First-principles data

SevenNet-0+D3(BJ) (machine-learned potential) gives F substituting for O (site 1 of 2) in K2Zn3O4 (space group C2/c) (1 in 16) an energy of substitution of -0.58 eV. r2SCAN gives the Sn$_{As}$ defect (site 6 of 6) in ordered GaP$_{0.125}$As$_{0.75}$Sb$_{0.125}$ (space group Pm) (1 out of 12) an energy of substitution of 1.72 eV. r2SCAN+D3(BJ)-ATM predicts that the Ga$_{Bi}$ defect in TaBiO$_4$ (space group Pnc2) (1 out of 4) has an energy of substitution of -0.80 eV. PET-OMat-S (machine-learned potential) predicts that the Pb$_{Ga}$ defect (site 1 of 4) in Ga$_6$P$_5$Sb (space group Cm) (1 out of 18) has an energy of substitution of 1.19 eV.